* GdGa3O6 (C2/m): DFT-PBEsol transverse sound velocity vt of the polycrystalline aggregate 3.106 km s⁻¹, Debye temperature ΘD from the average sound velocity 445.3 K
* ScHfRuPt (F-43m): MACE-MPA-0 (machine-learned potential) bulk elastic modulus 172 GPa
* NaCl-type BaO, (110) in-plane biaxial strain of -0.5%: hybrid DFT (HSE06) computed energy band gap 3.28 eV [expt.: unstrained BaO (Fm-3m): band gap = 4.2 eV (single crystal)]
* In2Ga2AsP2Sb (P2), under 1 GPa: DFT (r2SCAN) (remark: without LO-TO splitting) highest-frequency Γ mode without LO–TO splitting 319 cm^-1